Calculated properties

C2H5N4O3PZn [C2/c, No. 15] was studied in r2SCAN+rVV10, where its stiffness coefficient c46 equals -4.6 GPa.
Within r2SCAN+rVV10, C20H16Cl2N4O8Pt [P-1, No. 2] is found to have a stiffness coefficient c45 of 3.0 GPa, a stiffness coefficient c46 of 4.1 GPa and a stiffness coefficient c56 of 0.9 GPa.
Within DFT-r2SCAN, Y3RhPd [P-1] is found to have a stiffness coefficient c11 of 117 GPa, a stiffness coefficient c12 of 65.0 GPa, a stiffness coefficient c13 of 69.6 GPa, a stiffness coefficient c22 of 109 GPa, a stiffness coefficient c23 of 64.4 GPa and a stiffness coefficient c33 of 99.0 GPa.
Within r2SCAN+U, NaV2O4 [C2/c, No. 15] is found to have a stiffness coefficient c11 of 105 GPa, a stiffness coefficient c12 of 26.6 GPa, a stiffness coefficient c13 of 42.3 GPa, a stiffness coefficient c22 of 251 GPa, a stiffness coefficient c23 of 83.8 GPa and a stiffness coefficient c33 of 260 GPa.
La2Y3ScTe6 [C2/m] was studied in r2SCAN+rVV10, where its stiffness coefficient c44 equals 70.8 GPa, its stiffness coefficient c55 equals 19.1 GPa, its stiffness coefficient c66 equals 14.5 GPa, its stiffness coefficient c15 equals 23.7 GPa, its stiffness coefficient c25 equals -12.3 GPa and its stiffness coefficient c35 equals -10.8 GPa.
AgAu4Zn2Al [R-3m] was studied in DFT-r2SCAN, where its stiffness coefficient c11 equals 176 GPa, its stiffness coefficient c12 equals 118 GPa, its stiffness coefficient c13 equals 95.4 GPa, its stiffness coefficient c33 equals 174 GPa, its stiffness coefficient c44 equals 13.7 GPa and its stiffness coefficient c14 equals -14.9 GPa.
TiNbS4 [P2/m, No. 10] was studied in r2SCAN+rVV10, where its stiffness coefficient c46 equals -0.3 GPa.
Within DFT-r2SCAN, Zr3C [R-3m, No. 166] is found to have a stiffness coefficient c11 of 245 GPa, a stiffness coefficient c12 of 69.4 GPa, a stiffness coefficient c13 of 55.4 GPa, a stiffness coefficient c33 of 188 GPa, a stiffness coefficient c44 of 19.2 GPa and a stiffness coefficient c14 of 8.2 GPa.